rev-vdW-DF2 predicts that the reaction CH3CH* + O* → CH3C* + OH* on Mo(110) (remark: this method missed its lab check) has an E_act vs. separately adsorbed reactants of 1.11 eV.
rev-vdW-DF2 gives the NH* + O* -> OH* + N* step on the Rh(111) slab (remark: this method missed its lab check) an E_act vs. separately adsorbed reactants of 1.56 eV.
RPBE//rev-vdW-DF2 predicts that the elementary step RuF₅* + B* → RuF₄* + BF* on Ru(0001) (remark: further bonds break past the saddle) has an E_act vs. separately adsorbed reactants of 0.68 eV.
rev-vdW-DF2 gives the reaction Ir(MeCp)(chd)* + H* → Ir(chd)* + MeCpH* on Ir(211) (MeCpH: 1-methylcyclopentadiene, chd: 1,3-cyclohexadiene) (remark: this method missed its lab check; the saddle is only one stage's, and another may be higher; DFT didn't follow the whole path) an E_act vs. separately adsorbed reactants of 2.18 eV.